{"compound": "TiO2", "space_group": "#136", "system": "on the lattice of SnO2", "method": "PBE", "remark": "doubtful", "K0 [GPa]": 75, "expt.": "unstrained TiO2 (tetragonal): bulk modulus = 210.6 GPa (single crystal, 293 K, Reuss value from single-crystal elastic constants)"}